{"compound": "TaNbO4", "space_group": "P21", "system": "(0 1 1) facet", "method": "r²SCAN", "remark": "may be polar", "γ_surf [J/m^2]": 1.26}
{"compound": "NaSr3SbO6", "space_group": "R-3c", "system": "(11-20) facet", "method": "r²SCAN", "γ_surf [J/m^2]": 1.02}
{"compound": "InSb3Se6", "space_group": "P21/m", "system": "(3 0 -1) facet", "method": "r²SCAN+rVV10", "remark": "perhaps lowered by a distortion", "γ_surf [J/m^2]": 0.21}
{"compound": "MnFePd6", "space_group": "P4/mmm", "system": "(0 0 1) facet", "method": "r²SCAN", "γ_surf [J/m^2]": 1.72}
{"compound": "Y3GeN2", "space_group": "P63/mmc", "system": "(20-21) facet", "method": "r²SCAN+rVV10", "γ_surf [J/m^2]": 1.46}
{"compound": "Sr3Bi2O6", "space_group": "I4/mmm", "system": "(101) surface", "method": "r²SCAN", "remark": "perhaps lowered by a distortion", "γ_surf [J/m^2]": 0.03}
{"compound": "Zn3CrN4", "space_group": "Pmn21", "system": "(1 2 0) facet, without spin polarization", "method": "r²SCAN", "γ_surf [J/m^2]": 1.13}
{"compound": "MnNiSi2", "space_group": "P21", "system": "(0 1 0) facet", "method": "r²SCAN", "γ_surf [J/m^2]": 1.68}
{"compound": "AuScS2", "space_group": "R-3m", "system": "(01-15) facet", "method": "r²SCAN", "γ_surf [J/m^2]": 0.55}
{"compound": "FeB-type manganese monoboride", "system": "(2 1 1) facet", "method": "r²SCAN", "γ_surf [J/m^2]": 2.68}
{"compound": "scheelite-type barium tungsten oxide", "system": "(1 1 4) facet", "method": "r²SCAN", "γ_surf [J/m^2]": 0.55}
{"compound": "K3HP2O6F2", "space_group": "Cc", "system": "(1 0 -1) facet", "method": "r²SCAN", "γ_surf [J/m^2]": 0.27}
{"compound": "Sc3ZnGa2", "space_group": "P-3m1", "system": "(01-13) facet", "method": "r²SCAN", "γ_surf [J/m^2]": 1.41}
{"compound": "CdSnSb2", "space_group": "I-42d", "system": "(001) surface", "method": "r²SCAN+rVV10", "γ_surf [J/m^2]": 0.64}
{"compound": "beta-NaFeO2-type magnesium tin nitride", "system": "(3 2 0) facet", "method": "r²SCAN", "remark": "may be polar", "γ_surf [J/m^2]": 1.88}
{"compound": "Mn3CoSi4", "space_group": "R3", "system": "(11-20) facet", "method": "r²SCAN", "γ_surf [J/m^2]": 1.75}